First-principles data

## MgHg<sub>3</sub>S<sub>2</sub>Se<sub>2</sub> [Fmm2]
r2SCAN+D3(BJ) results
formation energy: -0.6 eV/atom

## Ir3Si2 [P-3m1]
WC results
density of states within about 0.2 eV of the Fermi level: 0.206 states/eV per atom

## Pt2Si [I4/mmm], +1.2% biaxial strain in the (100) plane
HSE results
density of states within about 0.2 eV of the Fermi level: 0.202 states/eV per atom
mean Fermi velocity: 12.86 10⁵ m/s
energy relative to the unstrained cell: 4.238 meV/atom
mean in-plane stress, positive in tension: 3.137 GPa

## chalcopyrite CuBSe<sub>2</sub> [I-42d], uniaxial strain ∥ [001]: -1.5%
r²SCAN results
lattice constant a: 5.317 Å
lattice constant c: 9.525 Å
density: 5.730 g/cm³
mean distance to the nearest neighbour: 2.160 Å
shortest distance from Cu to its first shell of neighbours: 2.384 Å
longest distance from Cu to its first shell of neighbours: 2.384 Å